Simulation summary

detailed balance with unit sticking on optB88-vdW//rev-vdW-DF2 gives adsorbed (CH3)3CNH2 on Mo(110) (remark: the same calculation in rev-vdW-DF2 missed its lab check on binding energies) a log10 k_des (s⁻¹) at 200 °C of 2.7, a log10 k_des (s⁻¹) at 300 °C of 5.1 and a log10 k_des (s⁻¹) at 400 °C of 6.8.